DFT results

Compound	Space group	System	Theory	Remark	Result
Pd4AuIn	C2/m	-1.6% biaxial strain in the (001) plane	DFT (r2SCAN)	-	longest distance from In to its first shell of neighbours 2.935 Å; strain normal to the (001) plane 2.312 %
As$_2$Bi$_3$Ga$_3$In$_2$	Imm2	+0.75% biaxial strain in the (001) plane	DFT (r2SCAN)	-	longest distance from In to its first shell of neighbours 2.876 Å; strain normal to the (001) plane -0.761 %
In$_4$SSe	Amm2	+1% biaxial strain in the (001) plane	DFT (r2SCAN)	-	longest distance from In to its first shell of neighbours 3.190 Å; strain normal to the (001) plane -0.695 %
InPd$_2$Pt$_6$	Imm2	-	DFT (r2SCAN)	-	longest distance from In to its first shell of neighbours 2.837 Å
FeInY	C2/m	at 6 GPa	DFT (PBEsol)	-	longest distance from In to its first shell of neighbours 2.667 Å; change in volume -5.970 %
BaIn2O4	P21/m	-0.8% biaxial strain in the (100) plane	DFT (r2SCAN)	-	longest distance from In to its first shell of neighbours 2.263 Å; strain normal to the (100) plane 0.532 %
As$_4$Ba$_2$In$_2$Sr	C2/m	+2.4% biaxial strain in the (001) plane	hybrid DFT (HSE06)	-	longest distance from In to its first shell of neighbours 2.866 Å; strain normal to the (001) plane -1.422 %
In$_2$Ir	Fddd	-3% biaxial strain in the (001) plane	DFT (r2SCAN)	-	longest distance from In to its first shell of neighbours 3.128 Å; strain normal to the (001) plane 2.497 %
AuIn$_2$	Pnma	-1% biaxial strain in the (010) plane	DFT (r2SCAN)	-	longest distance from In to its first shell of neighbours 3.574 Å; strain normal to the (010) plane 1.294 %
InS	Pnnm	-1.5% uniaxial strain along [100]	hybrid DFT (HSE06)	-	longest distance from In to its first shell of neighbours 2.801 Å; mean transverse strain 0.239 %
Cu$_2$In$_2$S$_3$Te	C2	at 2 GPa	hybrid DFT (HSE06)	-	longest distance from In to its first shell of neighbours 2.726 Å; change in volume -3.331 %
In$_3$Pt$_7$	C2/m	-1.6% uniaxial strain along [010]	DFT (r2SCAN)	-	longest distance from In to its first shell of neighbours 3.113 Å; mean transverse strain 0.666 %
Hf$_2$InTe$_4$	P2/m	+2% uniaxial strain along [010]	DFT (r2SCAN)	-	longest distance from In to its first shell of neighbours 3.457 Å; mean transverse strain -0.466 %
Ag$_{13}$In$_3$	Amm2	-1% uniaxial strain along [100]	DFT (r2SCAN)	-	longest distance from In to its first shell of neighbours 3.119 Å; mean transverse strain 0.445 %
AsGaIn$_2$P$_2$	Immm	at 20 GPa	DFT (r2SCAN)	-	longest distance from In to its first shell of neighbours 2.672 Å; change in volume -15.16 %
Ga$_4$InP$_3$Sb$_2$	Imm2	+1.6% uniaxial strain along [001]	hybrid DFT (HSE06)	-	longest distance from In to its first shell of neighbours 2.755 Å; mean transverse strain -0.464 %
BGaIn$_2$NP$_3$	P1	-2% biaxial strain in the (010) plane	hybrid DFT (HSE06)	-	longest distance from In to its first shell of neighbours 2.645 Å; strain normal to the (010) plane 1.430 %
As$_2$In$_7$N$_3$Sb$_2$	P1	at 0.5 GPa	DFT (r2SCAN)	doubtful: a label or description may not fit the structure that was computed	longest distance from In to its first shell of neighbours 2.765 Å
In7AlSb8	Amm2	-2% uniaxial strain along [010]	hybrid DFT (HSE06)	-	longest distance from In to its first shell of neighbours 2.859 Å; mean transverse strain 0.518 %
HgInLaS3	Cmcm	-	DFT (r2SCAN)	-	longest distance from In to its first shell of neighbours 3.236 Å
BInIr$_2$	Cmcm	-0.5% uniaxial strain along [010]	DFT (r2SCAN)	-	longest distance from In to its first shell of neighbours 2.930 Å; mean transverse strain 0.150 %
AlBaGa$_6$InSr	Imm2	-1% biaxial strain in the (010) plane	DFT (r2SCAN)	-	longest distance from In to its first shell of neighbours 2.788 Å; strain normal to the (010) plane 1.029 %
Au$_4$BiIn$_2$Sb	Amm2	-1.6% uniaxial strain along [010]	DFT (r2SCAN)	-	longest distance from In to its first shell of neighbours 3.209 Å; mean transverse strain 0.599 %
Au$_5$CuIn$_2$	Pmm2	-1% biaxial strain in the (010) plane	DFT (r2SCAN)	-	longest distance from In to its first shell of neighbours 3.057 Å; strain normal to the (010) plane 1.714 %
brownmillerite In$_2$O$_5$Sr$_2$	Ima2	+0.8% biaxial strain in the (100) plane	DFT (r2SCAN)	-	longest distance from In to its first shell of neighbours 2.256 Å; strain normal to the (100) plane -0.818 %
In$_2$Te	Cmcm	at 2 GPa	DFT (r2SCAN)	-	longest distance from In to its first shell of neighbours 3.131 Å; change in volume -5.582 %
Bi$_2$InO$_6$Y	Pc	+2.4% biaxial strain in the (001) plane	DFT (r2SCAN)	-	longest distance from In to its first shell of neighbours 2.273 Å; strain normal to the (001) plane -2.641 %
Al$_3$InLa$_4$Zn$_4$	Pm	-2.25% uniaxial strain along [100]	DFT (r2SCAN)	-	longest distance from In to its first shell of neighbours 3.471 Å; mean transverse strain 0.650 %
AlAsIn$_2$Sb$_2$	F222	+1% uniaxial strain along [001]	DFT (r2SCAN)	-	longest distance from In to its first shell of neighbours 3.140 Å; mean transverse strain -0.240 %
AsB$_3$In$_2$N$_4$	Imm2	+1.5% biaxial strain in the (001) plane	r2SCAN+D3(BJ)	-	longest distance from In to its first shell of neighbours 2.228 Å; strain normal to the (001) plane -0.968 %
AlIn$_4$Mg$_2$Sn$_4$Zn	I222	-1% biaxial strain in the (010) plane	DFT (r2SCAN)	-	longest distance from In to its first shell of neighbours 3.311 Å; strain normal to the (010) plane 0.567 %
BaIn$_2$Ir	Cmcm	+0.5% biaxial strain in the (001) plane	DFT (r2SCAN)	-	longest distance from In to its first shell of neighbours 3.112 Å